* fluorite-type cobalt disilicide, biaxially strained by +1.6% in the (001) plane: rev-vdW-DF2 min. optical phonon freq. at Γ (imag. as negative) 308.6 1/cm
* AlN (F-43m), +2.25% biaxial strain in the (111) plane, other dimensions held: PBEsol min. optical phonon freq. at Γ (imag. as negative) 603.5 1/cm, orientationally averaged electronic relative permittivity εr,∞ 4.735, static refractive index n(0) averaged over directions 2.176, signed birefringence (nε − nω) -0.018; vs observed: unstrained AlN (wurtzite, P63mc): refractive index = 2.1 (at 555 nm, 300 K); unstrained AlN (zinc blende, F-43m): electronic permittivity = 4.2
* Ni3Cu3Sn2 (Pmm2): MACE-MPA-0 (machine-learned potential) min. optical phonon freq. at Γ (imag. as negative) 92.35 1/cm
* 1T-nickel ditelluride, ε_[0001] = -3%, uniaxial: LDA min. optical phonon freq. at Γ (imag. as negative) 87.10 1/cm